DFT results

| Crystal | Space group | Method | Result |
|---|---|---|---|
| SrLaFeVO6 | P1 | r2SCAN+U shifted to the HSE06 gap | refractive index at long wavelengths 2.25; electronic permittivity 5.07; refractive index at 589 nm 2.35; birefringence at long wavelengths 0.070; birefringence at 589 nm 0.071; onset of direct absorption at 1 per μm 2.84 eV |
| Ba2CdNpO6 | P21/c | r2SCAN shifted to the HSE06 gap | refractive index at long wavelengths 2.08; electronic permittivity 4.31; refractive index at 589 nm 2.13; birefringence at long wavelengths 0.017; birefringence at 589 nm 0.018; Abbe number 26 |
| GaNiNd3Se7 | P63, no. 173 | r2SCAN shifted to the HSE06 gap | refractive index at long wavelengths 2.70; electronic permittivity 7.31; refractive index at 589 nm 2.97; birefringence at long wavelengths 0.034; birefringence at 589 nm 0.096; onset of direct absorption at 1 per μm 2.40 eV |
| BaBi2Se4 | Cmcm | r2SCAN shifted to the HSE06 gap+SOC | refractive index at long wavelengths 3.89; electronic permittivity 15.1; refractive index at 589 nm 4.38; birefringence at long wavelengths 0.354; birefringence at 589 nm 0.415; onset of direct absorption at 1 per μm 0.66 eV |
| BiLaSe3 | Cmcm, no. 63 | r2SCAN shifted to the HSE06 gap+SOC | refractive index at long wavelengths 3.64; electronic permittivity 13.2; refractive index at 589 nm 4.34; birefringence at long wavelengths 0.253; birefringence at 589 nm 0.955; onset of direct absorption at 1 per μm 0.71 eV |
| Ba2SnS5 | P21/c | r2SCAN+rVV10 shifted to the HSE06 gap | refractive index at long wavelengths 2.31; electronic permittivity 5.34; refractive index at 589 nm 2.43; birefringence at long wavelengths 0.105; birefringence at 589 nm 0.130; Abbe number 14 |
| Bi2Mg4RbAs | P4/mmm, no. 123 | r2SCAN+rVV10 shifted to the HSE06 gap | refractive index at long wavelengths 3.03; electronic permittivity 9.19; refractive index at 589 nm 3.59; birefringence at long wavelengths 0.105; birefringence at 589 nm 0.059; onset of direct absorption at 1 per μm 1.19 eV |
| SnInCuSe4 | I-4, no. 82 | r2SCAN+rVV10 shifted to the HSE06 gap | refractive index at long wavelengths 2.90; electronic permittivity 8.41; refractive index at 589 nm 3.38; birefringence at long wavelengths 0.043; birefringence at 589 nm 0.208; onset of direct absorption at 1 per μm 1.29 eV |
| Mn4HgBr8 | R-3m, no. 166 | r2SCAN+U+rVV10 shifted to the HSE06 gap | refractive index at long wavelengths 1.83; electronic permittivity 3.34; refractive index at 589 nm 1.88; birefringence at long wavelengths 0.019; birefringence at 589 nm 0.017; Abbe number 23 |
| SnTlS3 | P-1, no. 2 | r2SCAN+rVV10 shifted to the HSE06 gap | refractive index at long wavelengths 2.63; electronic permittivity 6.94; refractive index at 589 nm 2.90; birefringence at long wavelengths 0.326; birefringence at 589 nm 0.449; onset of direct absorption at 1 per μm 2.35 eV |
| AlAgSrF6 | P-31c, no. 163 | r2SCAN shifted to the HSE06 gap | refractive index at long wavelengths 1.46; electronic permittivity 2.12; refractive index at 589 nm 1.46; birefringence at long wavelengths 0.013; birefringence at 589 nm 0.013; Abbe number 88 |
| Bi2CdZrO6 | R3 | r2SCAN shifted to the HSE06 gap | refractive index at long wavelengths 2.27; electronic permittivity 5.15; refractive index at 589 nm 2.35; birefringence at long wavelengths 0.071; birefringence at 589 nm 0.087; Abbe number 21 |